formula, space group, functional, remark, mixing enthalpy with respect to Cmc21 MgCdZnO₃ and Cmc21 MgCdZnS₃ [meV/atom]
orthorhombic MgCdZnS₂O, Cmc2₁, DFT (r2SCAN), doubtful: it includes the strain energy of another functional's geometry, 8.096